Simulation summary

OH-terminated α-cristobalite SiO2(101) bearing 4.9 single Si–OH groups per square nanometer, C atom (in C2H6OSSb; bonded to 3 H and C) of the adsorbed product of the step O-Sb(OEt)2* + H2S → O-Sb(OEt)(SH)* + EtOH (earlier: Sb(OEt)3 binds at O-H and loses OEt as EtOH), surface coverage 0.61 nm⁻²
functional: HSE06 ΔSCF on r2SCAN+rVV10 geometries
remark: not checked against measurements; the product may have lower forms; less sure, as electrons probably drifted into a level that the hole pulls down
core-level C 1s binding-energy shift (relative to C bonded to 3 H and C in gaseous Sb(OEt)3): -0.13 eV